DFT results

RaFe2AsP [I4mm], transition: Néel
functional: PBE linear response
linear-response Curie–Weiss temperature ΘCW: -1110 K